Task: estimate the r2SCAN result for GaY (Cmcm).
Answer: largest atomic moment 0.10 μB, magnetisation 0.06 T, size of the spin polarisation at Fermi level 42 % and lead of parallel spins over the best other order 11 meV per magnetic atom

Task: estimate the r2SCAN result for W2Rb3O8 (P2/c) (remark: the magnetic order is undecided).
Answer: largest atomic moment 0.42 μB, magnetisation 0.05 T and lead of parallel spins over the best other order 0.0 meV per magnetic atom

Q: What does r2SCAN give for Cu2ReCl6 (P-3)?
A: The largest atomic moment is 1.72 μB, the magnetisation is 0.00 T and the lead of parallel spins over the best other order is -24 meV per magnetic atom.

Q: What does r2SCAN give for PdNiY3 (R-3)?
A: The largest atomic moment is 0.04 μB, the magnetisation is 0.02 T and the size of the spin polarisation at Fermi level is 1 %.

Q: What does r2SCAN give for Co7Zr4Si6 (Im-3m)?
A: The largest atomic moment is 0.37 μB, the magnetisation is 0.04 T, the size of the spin polarisation at Fermi level is 63 % and the lead of parallel spins over the best other order is 10 meV per magnetic atom.

Task: estimate the r²SCAN+rVV10 result for CsNb3O6 (Cm) (remark: the magnetic order is undecided).
Answer: largest atomic moment 0.30 μB, magnetisation 0.13 T and lead of parallel spins over the best other order 0.0 meV per magnetic atom

Q: What does r²SCAN+U give for AuTa16Mo7O48 (P-1) (remark: the magnetic order is undecided)?
A: The largest atomic moment is 1.87 μB, the magnetisation is 0.01 T and the lead of parallel spins over the best other order is -6 meV per magnetic atom.

Q: What does r2SCAN give for Co4Sc5Li2Na (P4/mmm) (remark: the magnetic order is undecided)?
A: The largest atomic moment is 1.24 μB, the magnetisation is 0.07 T, the size of the spin polarisation at Fermi level is 16 % and the lead of parallel spins over the best other order is 0.0 meV per magnetic atom.

Task: estimate the r2SCAN result for Bi16Cu4Ni12Co2Mg7Li4 (R-3m).
Answer: largest atomic moment 1.19 μB, magnetisation 0.00 T, size of the spin polarisation at Fermi level 0.00 % and lead of parallel spins over the best other order -10 meV per magnetic atom

Task: estimate the HSE06 result for Cu8Mo3SO19F (Pm).
Answer: largest atomic moment 0.75 μB and magnetisation 0.19 T

Q: What does r2SCAN give for Sc3Ni5B2 (P4/mbm) (remark: the magnetic order is undecided)?
A: The largest atomic moment is 0.17 μB, the magnetisation is 0.07 T, the size of the spin polarisation at Fermi level is 8 % and the lead of parallel spins over the best other order is 2 meV per magnetic atom.

Task: estimate the r2SCAN result for FePt2Zn (P4/mmm).
Answer: largest atomic moment 3.35 μB, magnetisation 0.77 T, size of the spin polarisation at Fermi level 39 % and lead of parallel spins over the best other order 45 meV per magnetic atom